DFT results

* NdCu3Fe4O12 (space group Im-3): r²SCAN+U energy of formation -1.57 eV/atom
* Mg2SeS (space group P-4m2): DFT-r2SCAN energy of formation -1.55 eV/atom
* YCu2P2 (space group P-3m1): DFT-r2SCAN energy of formation -0.84 eV/atom
* Zr3S (space group Cmcm): DFT-r2SCAN energy of formation -0.91 eV/atom
* MnNiRhSn (space group F-43m): DFT-r2SCAN energy of formation -0.37 eV/atom
* Li6Nb2O7 (space group P-1): DFT-r2SCAN energy of formation -2.44 eV/atom
* La4Pd3Sn4 (space group R3): DFT-r2SCAN energy of formation -0.78 eV/atom
* Cu2CoO4 (space group Fd-3m): r²SCAN+U+rVV10 energy of formation -0.82 eV/atom